{"formula": "P42/nmc-phase HfO2 whose cation sites are 6.25% Sc and whose O sites are 1.56% vacant, the vacancies compensating the dopant", "case": "epitaxial constraint: polar phase (001), biaxial strain -3%, orientation of lowest energy for this phase, 1 SQS, Hf30Sc2O63", "xc": "r2SCAN+rVV10", "mean Born effective charge of Sc [e]": 3.96, "mean Born effective charge of Hf [e]": 5.26, "mean Born effective charge of O [e]": -2.63}